{"compound": "stishovite (silicon dioxide)", "system": "(1 0 0) face, 14.8 Å thick film", "method": "r2SCAN meta-GGA", "remark": "doubtful: it includes the strain energy of another functional's geometry", "γ_surf [J m-2]": 1.38, "lab value": "SiO2 (phase not stated): mean surface energy = 0.287 J/m² (surface free energy in vacuo)"}